Computed values

[r2SCAN] Y₂RuGe (Amm2) (remark: metallic, and in good metals electrons carry most of the heat): B/G = 2.68, longitudinal sound velocity = 4.52 km s⁻¹, shear wave velocity = 2.26 km s⁻¹, Debye-averaged speed of sound = 2.53 km s⁻¹, Debye temperature = 268 K, minimal lattice thermal conductivity (k_min) = 0.64 W/m·K
[r2SCAN+rVV10] LiPuCl6 (P-31m): density of states effective mass for electrons = 9.9 mₑ, effective conduction band density of states (300 K) = 7.8e+20 cm⁻³, splitting between the lowest CB and the next like-spin CB = 0.16 eV, m_h* = 6.0 mₑ, density-of-states mass m_d* for holes = 8.2 mₑ, N_V (300 K) = 5.8e+20 cm⁻³
[r2SCAN] V₄Co₅As₅ (I-4): formation enthalpy = -0.44 eV atom⁻¹
[r2SCAN+rVV10 shifted to the HSE06 gap] HgCdGeSe₄ (I-4): refractive index n (λ → ∞) = 2.82, high-frequency dielectric constant = 7.96, 589 nm refractive index = 3.20, static electronic birefringence = 0.034, birefringence value (Δn) at λ = 589 nm = 0.022, optical absorption edge at 1 μm⁻¹ (direct transitions only) = 1.65 eV